| Crystal | Symmetry | System | Method | Result |
|---|---|---|---|---|
| PdIn2Zn | Pmm2 | on the lattice of PdCd2Zn | DFT-PBEsol | average nearest-neighbor distance ⟨dNN⟩ 2.769 Å; mean bond length between the In site and its 12 nearest neighbours 2.888 Å |
| cadmium dibromide | - | isolated sheet | DFT-PBE | average nearest-neighbor distance ⟨dNN⟩ 2.819 Å; vertical height h between the lowest and highest atoms 3.132 Å; a-axis length 4.060 Å; mean bond length between the Br site and its 3 nearest neighbours 2.819 Å |